Calculated properties

tetragonal TaNbMo$_{6}$ (No. 123), neutral antisite niobium on the tantalum sublattice (NbTa), 32 atoms per supercell; HSE06; density of states within about 0.4 eV of the Fermi level: 0.411 states/eV per atom
ScVSb (Pnma), (001) surface, 12.6 Å film; r2SCAN; mean distance to the nearest neighbour: 2.725 Å; distance between the film's outermost nuclei: 11.22 Å; shortest distance between two atoms: 2.569 Å
trigonal NaLiNb$_{2}$Se$_{4}$ (No. 164), (10-10) surface plane, 6.1 Å thick; PBEsol; electron affinity: 4.3 eV
monoclinic Fe$_{2}$Co$_{3}$Pt$_{2}$ (No. 12); PET-OMat-S (machine-learned potential); bulk modulus: 134 GPa
monoclinic Sc$_{2}$Hf$_{3}$NbN$_{6}$ (No. 12), substitutional sulfur on the nitrogen site (SN) (site 1 of 2), 1 out of 18; HSE12s; density of states within about 0.4 eV of the Fermi level: 0.199 states/eV per atom
orthorhombic ScInMnSe$_{3}$ (No. 63), (1 1 0) surface plane, 3.7 Å thick; r2SCAN (remark: not the ground state; doubtful: it includes the strain energy of another functional's geometry); surface energy: 0.6 J/m²
monoclinic Hf$_{2}$TeSH$_{2}$Br$_{2}$ (No. 6); optPBE-vdW; energy of mixing from HfSHBr and HfTeHBr in the R3m structure: 2.969 meV/atom
Hf2ZrIrAu2Al3 (Amm2), neutral Zr vacancy, 36-atom cell; rev-vdW-DF2; density of states within about 0.4 eV of the Fermi level: 0.599 states/eV per atom